Computed values

Crystal; System; Method; Remark; Result
bare (0001) face of ruthenium; "tetrakis(ethylmethylamido)hafnium adsorbed on a full inhibitor layer of trimethoxy(propyl)silane (bound by Si(nPr)(OMe)3 → SiC6H15O3* + ½ H2; 1.9 per nm²), less one molecule per cell,, surface cell area 1.57 nm², p = 10 Pa"; transition-state theory on rev-vdW-DF2//r²SCAN+rVV10; "not checked against measurements; the inhibitors move aside, over an unknown barrier; with estimated vibrations"; log10 of the equilibrium fractional coverage by the intact molecule, ignoring reactions (250 °C) -3.6
amorphous SiO2 with 4.1 OH per nm²; "tetrakis(dimethylamido)hafnium adsorbed on a full inhibitor layer of butyl(dimethylamino)dimethylsilane (bound by SiMe2(nBu)(NMe2) + H* → SiC6H15* + C2H7N; 2.1 per nm²), less one molecule per cell,, 1.45 nm² cell, gas at 10 Pa"; transition-state theory on r²SCAN+rVV10; "not checked against measurements; one patch of a glass that a learned potential made; the slab has a lower form; with estimated vibrations"; log10 of the equilibrium fractional coverage by the intact molecule, ignoring reactions (250 °C) -5.3
amorphous Al2O3 with 7.2 OH per nm²; "tetrakis(dimethylamido)hafnium adsorbed on a full inhibitor layer of ethanol (bound by EtOH + OH* → C2H5O* + H2O; 5.4 per nm²), 1.11 nm² cell, gas at 10 Pa"; transition-state theory on r²SCAN+rVV10; "not checked against measurements; one patch of a glass that a learned potential made; the slab has a lower form; with estimated vibrations"; log10 of the equilibrium fractional coverage by the intact molecule, ignoring reactions (250 °C) -8.2
bare (110) face of tungsten; "Si2Cl6 adsorbed on a full inhibitor layer of aniline (bound by aniline → C6H6N* + ½ H2; 2.0 per nm²), less one molecule per cell,, surface cell area 1.48 nm², p = 10 Pa"; transition-state theory on rev-vdW-DF2//r²SCAN+rVV10; "not checked against measurements; a better pose may have been missed; with estimated vibrations"; log10 of the equilibrium fractional coverage by the intact molecule, ignoring reactions (400 °C) -8.8
amorphous Si3N4 with 4.3 NH2 and 4.3 NH per 100 Å² of surface; "trichloro(cyclopentadienyl)hafnium adsorbed on a full inhibitor layer of acetic acid (bound by AcOH + NH2* → C2H3O2* + NH3; 4.3 per nm²), surface cell area 1.16 nm², p = 10 Pa"; transition-state theory on rev-vdW-DF2//r²SCAN+rVV10; "not checked against measurements; one patch of a glass that a learned potential made; the slab has a lower form; with estimated vibrations"; log10 of the equilibrium fractional coverage by the intact molecule, ignoring reactions (250 °C) -9.9